Simulation summary

Calculations on polar orthorhombic ZrO2 (space group Pca2_1) with 3.12% of the cations replaced by Ga and 3.12% by Ta (0 GPa, Zr30GaTaO64 quasirandom supercell, single configuration, single domain, 1-axis on the long axis, 3-axis on the polarization vector as defined from cubic fluorite) with DFT (LDA) (remark: not checked against measurements) yield a second-order elastic constant C11 of 384 GPa, a second-order elastic constant C22 of 385 GPa, a second-order elastic constant C33 of 374 GPa, a second-order elastic constant C23 of 130 GPa, a second-order elastic constant C13 of 121 GPa and a second-order elastic constant C12 of 155 GPa.
With DFT (LDA), we obtain for polar o-ZrO2 with 12.5% of the cations replaced by Gd and 3.12% of the O sites left vacant as compensation ((001) film, 0% biaxial strain, Zr28Gd4O62 SQS cell, single domain, axis 1 = long axis, axis 3 ∥ P (fluorite reference)) (remark: not checked against measurements; a more distorted form of the stress-free polar phase is lower) a second-order elastic constant C11 of 302 GPa, a second-order elastic constant C22 of 374 GPa, a second-order elastic constant C33 of 387 GPa, a second-order elastic constant C23 of 145 GPa, a second-order elastic constant C13 of 132 GPa and a second-order elastic constant C12 of 153 GPa.
With DFT-HSE06, we obtain for w-AlN:Sc with Sc at 37.5% of cation sites (cell and ions relaxed to zero stress, one Al30Sc18N48 SQS cell, single ferroelectric domain) a second-order elastic constant C11 of 307 GPa, a second-order elastic constant C12 of 148 GPa, a second-order elastic constant C13 of 137 GPa, a second-order elastic constant C33 of 191 GPa and a second-order elastic constant C44 of 103 GPa.
Calculations on Pca2₁ Hf0.5Zr0.5O2 with 3.12% Si on the cation sites (0 GPa, Zr16Hf15SiO64 quasirandom supercell, single configuration, single domain, 1-axis on the long axis, 3-axis on the polarization vector as defined from cubic fluorite) with DFT-PBEsol (remark: not checked against measurements) yield a second-order elastic constant C11 of 374 GPa, a second-order elastic constant C22 of 374 GPa, a second-order elastic constant C33 of 361 GPa, a second-order elastic constant C23 of 129 GPa, a second-order elastic constant C13 of 115 GPa and a second-order elastic constant C12 of 148 GPa.
With r2SCAN+rVV10, we obtain for polar orthorhombic (Pca21) ZrO2 with Nb on 3.12% of the cation sites and N on 1.56% of the anion sites (0 GPa, Zr31NbO63N quasirandom supercell, single configuration, single domain, 1-axis on the long axis, 3-axis on the polarization vector as defined from cubic fluorite) (remark: not checked against measurements) a second-order elastic constant C11 of 371 GPa, a second-order elastic constant C22 of 387 GPa, a second-order elastic constant C33 of 378 GPa, a second-order elastic constant C23 of 126 GPa, a second-order elastic constant C13 of 108 GPa and a second-order elastic constant C12 of 142 GPa.
With DFT-PBEsol, we obtain for w-AlN:B with B at 6.25% of cation sites (cell and ions relaxed to zero stress, one Al45B3N48 SQS cell, single ferroelectric domain) (remark: not checked against measurements) a second-order elastic constant C11 of 390 GPa, a second-order elastic constant C12 of 139 GPa, a second-order elastic constant C13 of 110 GPa, a second-order elastic constant C33 of 367 GPa and a second-order elastic constant C44 of 115 GPa.
Calculations on wurtzite AlN alloyed with Hf at 8.33% of the metal sites and C at 8.33% of the non-metal sites (cell and ions relaxed to zero stress, one Al44Hf4C4N44 SQS cell, single ferroelectric domain) with DFT (LDA) (remark: not checked against measurements) yield a second-order elastic constant C11 of 368 GPa, a second-order elastic constant C12 of 157 GPa, a second-order elastic constant C13 of 115 GPa, a second-order elastic constant C33 of 329 GPa and a second-order elastic constant C44 of 117 GPa.
Calculations on wurtzite GaN with Zn on 4.17% of the cation sites and Ta on 2.08% of the cation sites (stress-free, one quasi-random Ga45Zn2TaN48 cell, single domain) with DFT-PBEsol (remark: not checked against measurements) yield a second-order elastic constant C11 of 333 GPa, a second-order elastic constant C12 of 128 GPa, a second-order elastic constant C13 of 95 GPa, a second-order elastic constant C33 of 364 GPa and a second-order elastic constant C44 of 87 GPa.
With DFT-HSE06, we obtain for w-Al0.75Sc0.25N:Gd with Gd at 12.5% of cation sites (cell and ions relaxed to zero stress, one Al30Sc12Gd6N48 SQS cell, single ferroelectric domain) (remark: not checked against measurements) a second-order elastic constant C11 of 272 GPa, a second-order elastic constant C12 of 141 GPa, a second-order elastic constant C13 of 125 GPa, a second-order elastic constant C33 of 208 GPa and a second-order elastic constant C44 of 93 GPa.
Calculations on polar orthorhombic (Pca21) Hf0.5Zr0.5O2 with Sr on 3.12% of the cation sites and compensating vacancies on 1.56% of the O sites ((001) film at 0% biaxial strain, one quasi-random Zr16Hf15SrO63 cell, single domain, axis 1 the long one and 3 along the polarization as counted from fluorite) with r2SCAN+rVV10 (remark: not checked against measurements) yield a second-order elastic constant C11 of 375 GPa, a second-order elastic constant C22 of 377 GPa, a second-order elastic constant C33 of 373 GPa, a second-order elastic constant C23 of 123 GPa, a second-order elastic constant C13 of 114 GPa and a second-order elastic constant C12 of 145 GPa.
Calculations on polar o-Hf0.5Zr0.5O2 with 3.12% of the cations replaced by Mg and 1.56% of the O sites left vacant as compensation ((001) film, -3% biaxial strain, Zr16Hf15MgO63 SQS cell, single domain, axis 1 = long axis, axis 3 ∥ P (fluorite reference)) with DFT-PBEsol (remark: not checked against measurements) yield a second-order elastic constant C11 of 443 GPa, a second-order elastic constant C22 of 381 GPa, a second-order elastic constant C33 of 419 GPa, a second-order elastic constant C23 of 161 GPa, a second-order elastic constant C13 of 146 GPa and a second-order elastic constant C12 of 215 GPa.
With DFT-PBEsol, we obtain for polar orthorhombic (Pca21) HfO2 with Sc on 9.38% of the cation sites and P on 9.38% of the cation sites (stress-free, one quasi-random Hf26Sc3P3O64 cell, single domain, axis 1 the long one and 3 along the polarization as counted from fluorite) (remark: not checked against measurements) a second-order elastic constant C11 of 263 GPa, a second-order elastic constant C22 of 283 GPa, a second-order elastic constant C33 of 315 GPa, a second-order elastic constant C23 of 124 GPa, a second-order elastic constant C13 of 90 GPa and a second-order elastic constant C12 of 94 GPa.
Calculations on polar orthorhombic HfO2 (space group Pca2_1) with 6.25% of the cations replaced by Sc and 6.25% by Ta (0 GPa, Hf28Sc2Ta2O64 quasirandom supercell, single configuration, single domain, 1-axis on the long axis, 3-axis on the polarization vector as defined from cubic fluorite) with DFT-HSE06 (remark: not checked against measurements) yield a second-order elastic constant C11 of 367 GPa, a second-order elastic constant C22 of 418 GPa, a second-order elastic constant C33 of 411 GPa, a second-order elastic constant C23 of 131 GPa, a second-order elastic constant C13 of 101 GPa and a second-order elastic constant C12 of 139 GPa.
Calculations on w-GaN:B with B at 4.17% of cation sites (cell and ions relaxed to zero stress, one Ga46B2N48 SQS cell, single ferroelectric domain) with DFT-PBEsol (remark: not checked against measurements) yield a second-order elastic constant C11 of 353 GPa, a second-order elastic constant C12 of 130 GPa, a second-order elastic constant C13 of 95 GPa, a second-order elastic constant C33 of 392 GPa and a second-order elastic constant C44 of 95 GPa.
Calculations on wurtzite BeO with Zn on 8.33% of the cation sites (stress-free, one quasi-random Be44Zn4O48 cell, single domain) with DFT (LDA) (remark: not checked against measurements) yield a second-order elastic constant C11 of 423 GPa, a second-order elastic constant C12 of 139 GPa, a second-order elastic constant C13 of 106 GPa, a second-order elastic constant C33 of 459 GPa and a second-order elastic constant C44 of 127 GPa.
Calculations on Pca2₁ Hf0.5Zr0.5O2 with 6.25% Ce on the cation sites ((001) film, +1% biaxial strain, Hf15Zr15Ce2O64 SQS cell, single domain, axis 1 = long axis, axis 3 ∥ P (fluorite reference)) with r2SCAN+rVV10 (remark: not checked against measurements) yield a second-order elastic constant C11 of 327 GPa, a second-order elastic constant C22 of 383 GPa, a second-order elastic constant C33 of 365 GPa, a second-order elastic constant C23 of 122 GPa, a second-order elastic constant C13 of 97 GPa and a second-order elastic constant C12 of 120 GPa.
Calculations on w-GaN:Y with Y at 8.33% of cation sites ((0001) film, εxx = εyy = +2%, single SQS cell (Ga44Y4N48), single ferroelectric domain) with DFT-r2SCAN (remark: not checked against measurements) yield a second-order elastic constant C11 of 290 GPa, a second-order elastic constant C12 of 107 GPa, a second-order elastic constant C13 of 95 GPa, a second-order elastic constant C33 of 300 GPa and a second-order elastic constant C44 of 92 GPa.
Calculations on polar orthorhombic (Pca21) HfO2 with Gd on 12.5% of the cation sites and compensating vacancies on 3.12% of the O sites ((001) film at +2% biaxial strain, one quasi-random Hf28Gd4O62 cell, single domain, axis 1 the long one and 3 along the polarization as counted from fluorite) with DFT-PBEsol (remark: not checked against measurements) yield a second-order elastic constant C11 of 154 GPa, a second-order elastic constant C22 of 296 GPa, a second-order elastic constant C33 of 313 GPa, a second-order elastic constant C23 of 85 GPa, a second-order elastic constant C13 of 45 GPa and a second-order elastic constant C12 of 27 GPa.
Calculations on hexagonal wurtzite AlN ((0001) film with εxx = εyy = +2% in the film plane, single domain) with r2SCAN+rVV10 (remark: not checked against measurements) yield a second-order elastic constant C11 of 370 GPa, a second-order elastic constant C12 of 111 GPa, a second-order elastic constant C13 of 105 GPa, a second-order elastic constant C33 of 324 GPa and a second-order elastic constant C44 of 129 GPa.
With DFT-PBEsol, we obtain for wurtzite AlN with Lu on 16.7% of the cation sites ((0001) film at +3% biaxial strain, one quasi-random Al40Lu8N48 cell, single domain) (remark: not checked against measurements) a second-order elastic constant C11 of 280 GPa, a second-order elastic constant C12 of 110 GPa, a second-order elastic constant C13 of 114 GPa, a second-order elastic constant C33 of 202 GPa and a second-order elastic constant C44 of 110 GPa.
Calculations on Mg/Zr co-substituted wurtzite AlN with cation-site fractions of 25% Mg and 25% Zr (cell and ions relaxed to zero stress, one Al24Mg12Zr12N48 SQS cell, single ferroelectric domain) with DFT-r2SCAN (remark: not checked against measurements) yield a second-order elastic constant C11 of 267 GPa, a second-order elastic constant C12 of 134 GPa, a second-order elastic constant C13 of 123 GPa, a second-order elastic constant C33 of 166 GPa and a second-order elastic constant C44 of 94 GPa.
With DFT-r2SCAN, we obtain for w-GaN:Gd with Gd at 16.7% of cation sites ((0001) film, εxx = εyy = +3%, single SQS cell (Ga40Gd8N48), single ferroelectric domain) (remark: not checked against measurements) a second-order elastic constant C11 of 245 GPa, a second-order elastic constant C12 of 96 GPa, a second-order elastic constant C13 of 94 GPa, a second-order elastic constant C33 of 252 GPa and a second-order elastic constant C44 of 83 GPa.
Calculations on polar o-HfO2 with 18.8% of the cations replaced by Sm and 4.69% of the O sites left vacant as compensation (0 GPa, Hf26Sm6O61 quasirandom supercell, single configuration, single domain, 1-axis on the long axis, 3-axis on the polarization vector as defined from cubic fluorite) with r2SCAN+rVV10 (remark: not checked against measurements; the polar phase is strongly distorted) yield a second-order elastic constant C11 of 348 GPa, a second-order elastic constant C22 of 385 GPa, a second-order elastic constant C33 of 377 GPa, a second-order elastic constant C23 of 135 GPa, a second-order elastic constant C13 of 119 GPa and a second-order elastic constant C12 of 132 GPa.
With DFT-PBEsol, we obtain for o-Hf0.5Zr0.5O2 (Pca2₁, polar) ((011) film, -1% biaxial strain, Hf16Zr16O64 SQS cell, single domain, axis 1 = long axis, axis 3 ∥ P (fluorite reference)) (remark: not checked against measurements) a second-order elastic constant C11 of 411 GPa, a second-order elastic constant C22 of 404 GPa, a second-order elastic constant C33 of 385 GPa, a second-order elastic constant C23 of 137 GPa, a second-order elastic constant C13 of 130 GPa and a second-order elastic constant C12 of 167 GPa.
Calculations on wurtzite AlN with Lu on 50% of the cation sites (stress-free, one quasi-random Al24Lu24N48 cell, single domain) with DFT-r2SCAN (remark: not checked against measurements) yield a second-order elastic constant C11 of 224 GPa, a second-order elastic constant C12 of 127 GPa, a second-order elastic constant C13 of 125 GPa, a second-order elastic constant C33 of 171 GPa and a second-order elastic constant C44 of 88 GPa.
With DFT-HSE06, we obtain for Zn/W co-substituted wurtzite GaN with cation-site fractions of 12.5% Zn and 4.17% W (cell and ions relaxed to zero stress, one Ga40Zn6W2N48 SQS cell, single ferroelectric domain) (remark: not checked against measurements) a second-order elastic constant C11 of 331 GPa, a second-order elastic constant C12 of 128 GPa, a second-order elastic constant C13 of 95 GPa, a second-order elastic constant C33 of 342 GPa and a second-order elastic constant C44 of 88 GPa.
With DFT-r2SCAN, we obtain for polar o-HfO2 with 6.25% of the cations replaced by Sr and 3.12% of the O sites left vacant as compensation ((001) film, +2% biaxial strain, Hf30Sr2O62 SQS cell, single domain, axis 1 = long axis, axis 3 ∥ P (fluorite reference)) (remark: not checked against measurements) a second-order elastic constant C11 of 182 GPa, a second-order elastic constant C22 of 320 GPa, a second-order elastic constant C33 of 327 GPa, a second-order elastic constant C23 of 90 GPa, a second-order elastic constant C13 of 49 GPa and a second-order elastic constant C12 of 44 GPa.
Calculations on polar o-ZrO2 with 6.25% of the cations replaced by In and 1.56% of the O sites left vacant as compensation ((001) film, +2% biaxial strain, Zr30In2O63 SQS cell, single domain, axis 1 = long axis, axis 3 ∥ P (fluorite reference)) with DFT-PBEsol (remark: not checked against measurements) yield a second-order elastic constant C11 of 243 GPa, a second-order elastic constant C22 of 337 GPa, a second-order elastic constant C33 of 332 GPa, a second-order elastic constant C23 of 108 GPa, a second-order elastic constant C13 of 78 GPa and a second-order elastic constant C12 of 79 GPa.
Calculations on polar orthorhombic (Pca21) ZrO2 with La on 6.25% of the cation sites and Mo on 3.12% of the cation sites (stress-free, one quasi-random Zr29La2MoO64 cell, single domain, axis 1 the long one and 3 along the polarization as counted from fluorite) with r2SCAN+rVV10 (remark: not checked against measurements) yield a second-order elastic constant C11 of 292 GPa, a second-order elastic constant C22 of 353 GPa, a second-order elastic constant C33 of 342 GPa, a second-order elastic constant C23 of 115 GPa, a second-order elastic constant C13 of 85 GPa and a second-order elastic constant C12 of 113 GPa.
Calculations on polar o-Hf0.5Zr0.5O2 with 9.38% of the cations replaced by Zn and 4.69% of the O sites left vacant as compensation (0 GPa, Zr15Hf14Zn3O61 quasirandom supercell, single configuration, single domain, 1-axis on the long axis, 3-axis on the polarization vector as defined from cubic fluorite) with DFT-r2SCAN (remark: not checked against measurements; linear only in small strains) yield a second-order elastic constant C11 of 324 GPa, a second-order elastic constant C22 of 355 GPa, a second-order elastic constant C33 of 356 GPa, a second-order elastic constant C23 of 120 GPa, a second-order elastic constant C13 of 100 GPa and a second-order elastic constant C12 of 129 GPa.
With r2SCAN+rVV10, we obtain for polar o-HfO2 with 6.25% of the cations replaced by Y and 1.56% of the O sites left vacant as compensation (0 GPa, Hf30Y2O63 quasirandom supercell, single configuration, single domain, 1-axis on the long axis, 3-axis on the polarization vector as defined from cubic fluorite) (remark: not checked against measurements) a second-order elastic constant C11 of 388 GPa, a second-order elastic constant C22 of 398 GPa, a second-order elastic constant C33 of 393 GPa, a second-order elastic constant C23 of 130 GPa, a second-order elastic constant C13 of 119 GPa and a second-order elastic constant C12 of 153 GPa.
Calculations on Pca2₁ HfO2 with 6.25% Sn on the cation sites ((111) film, -2% biaxial strain, Hf30Sn2O64 SQS cell, single domain, axis 1 = long axis, axis 3 ∥ P (fluorite reference)) with r2SCAN+rVV10 (remark: not checked against measurements) yield a second-order elastic constant C11 of 452 GPa, a second-order elastic constant C22 of 431 GPa, a second-order elastic constant C33 of 408 GPa, a second-order elastic constant C23 of 144 GPa, a second-order elastic constant C13 of 138 GPa and a second-order elastic constant C12 of 186 GPa.